Computed values

- oxygen–zirconium neutral-atom pair in isolation, lowest-energy spin-unrestricted solution found: scalar-relativistic r2SCAN expectation value of S² (0.15 Å apart) 0.00, expectation value of S² (0.2 Å apart) 0.00, expectation value of S² (0.25 Å apart) 2.00, expectation value of S² (0.3 Å apart) 2.00, expectation value of S² (0.35 Å apart) 2.00, expectation value of S² (0.4 Å apart) 2.00
- gas-phase dissociative ionization e⁻ + PhCF3 → C7H5F2⁺ (SMILES F[C](F)c1ccccc1) + F + 2 e⁻, parent molecule: trifluoromethylbenzene: PBE0-D3(BJ)//ωB97X-D3(BJ) thermochemical threshold energy at 0 K 11.80 eV
- a-InGaZnO4, Zn atom (bonded to 4 O; 3.34 Å from the defect) at interstitial H (charge -1; as a hydroxyl; nearest metals Ga at 2.4 Å, Zn at 2.6 Å, In at 2.8 Å, Ga at 3.1 Å and Zn at 3.3 Å): LAK on r2SCAN geometries (remark: such values missed their lab check; a learned potential made the glass; metals trap two of the electrons, and in HSE06 such forms are almost never as stable as charge +1; includes a lasting rearrangement of the glass) quadrupole coupling C_Q of ⁶⁷Zn -27.5 MHz
- oxidative addition step Ir(acac)(CO)2 (g) + HI (g) → IrH(acac)I(CO)2 (g), acac: acetylacetonate: PW6B95-D3(BJ)//ωB97X-D3(BJ) (remark: the same calculation in ωB97M-V missed its lab check on transition metals' reaction enthalpies; the path may end in a higher isomer of the product) reaction enthalpy at 298 K -66.7 kJ/mol
- non-crystalline SiO2 with 4.1 surface OH groups per square nanometer, tricarbonyl(trimethylenemethane)ruthenium adsorbed on a full inhibitor layer of butylphosphonic acid (bound by BuPO3H2 + OH* → PC4H10O3* + H2O; 3.4 per nm²), in-plane cell area 1.45 nm², pressure of the gas 10 Pa: transition-state theory on r2SCAN+rVV10 (remark: not checked against measurements; one patch of a glass that a learned potential made; the slab has a lower form; with estimated vibrations) log10 of the equilibrium fractional coverage by the intact molecule, ignoring reactions (250 °C) -8.1
- OH⁻ attack on a SiF3-SnH3 cluster representing SiGeSn with Si–Sn bond rupture in aqueous medium, explicit solvation by 3 further H2O, 1 mol dm⁻³ etchant, by an associative mechanism: ωB97M-V/SMD//B3LYP-D4 (remark: this method missed its lab check) Gibbs energy of the fourth intermediate relative to the separated reactants (with the bond broken and a new group on the center, 25 °C) -66.0 kJ/mol, Gibbs energy of the fifth transition state relative to the separated reactants (H transfer, 25 °C) -61.9 kJ/mol, Gibbs energy of the product complex relative to the separated reactants (25 °C) -164.2 kJ/mol
- the reaction CH3CCH* → CH2CCH* + H* on Mo(111): rev-vdW-DF2 (remark: this method missed its lab check) activation barrier from the adsorbed reactant 0.46 eV, energy of the transition state relative to the gas-phase reactant -2.73 eV
- amorphous In-Ga-Zn oxide (In:Ga:Zn = 2:3:1), O atom (bonded to 3 Ga and 1 Zn; 3.82 Å from the defect) at interstitial H (charge +1; as a hydroxyl; nearest metals Ga at 2.4 Å, Zn at 2.8 Å, In at 2.8 Å, In at 3.4 Å and In at 3.5 Å): r2SCAN (remark: such values missed their lab check; a learned potential made the glass) quadrupole coupling C_Q of ¹⁷O -2.13 MHz, field-gradient asymmetry η 0.74
- OH-covered monoclinic HfO2(-111) (2.3 terminal OH nm⁻², 2.3 bridging OH nm⁻²), band of the umbrella of CH3 bonded to O (3 modes per cell) at the reacting site after the step O-H* + Hf(OMe)4 → O-Hf(OMe)3* + MeOH, 1.3 nm² per periodic cell: r2SCAN+rVV10 (remark: such values missed their lab check in r2SCAN+rVV10; the product may have lower forms) harmonic wavenumber (intensity-weighted mean) 1458 cm-1, harmonic wavenumber with D in place of H 1099 cm-1
- organosilicate glass (SiCOH) with CH3/Si = 2/3 (Si27C18O45H54 model), one HCl molecule, at rest in the deepest energy well of a single cell, centered 3.13 Å from the closest atom of the undisturbed matrix, with a closest contact of 1.93 Å between H and O: r2SCAN+rVV10 (remark: the glass is a bond-switching model) Bader charge of the molecule -0.01 e, bond length in the molecule 1.295 Å, largest displacement of an atom of the glass 0.16 Å, strain energy of the glass 0.03 eV
- Si(111) surface with all other surface sites capped by H, reaction Si2H6(g) → SiH3* + SiH3* (dissociative adsorption) at two neighbouring top atoms (bare Si and bare Si), in-plane supercell area 1.15 nm²: HSE06-D3(BJ)//r2SCAN+rVV10 (remark: not checked against measurements) adsorption energy before reaction (negative if bound) -0.53 eV, reaction energy (from the separated reactants to the product) -3.03 eV
- 4H-SiC in P63mc, B atom occupying a C lattice site (BC), most stable configuration of each charge state: HSE06 (remark: not checked against measurements) transition level above the valence band top at a hydrostatic volume change of -1.5% (0/-1) 0.682 eV, transition level above the valence band top at a hydrostatic volume change of +1.5% (0/-1) 0.662 eV, transition level above the valence band top at -2% biaxial strain in the (001) plane (0/-1) 0.708 eV, transition level above the valence band top at +2% biaxial strain in the (001) plane (0/-1) 0.550 eV, transition level above the valence band top at -1% strain under uniaxial stress along [100] in the most favourable orientation (0/-1) 0.687 eV, transition level above the valence band top at +1% strain under uniaxial stress along [100] in the most favourable orientation (0/-1) 0.663 eV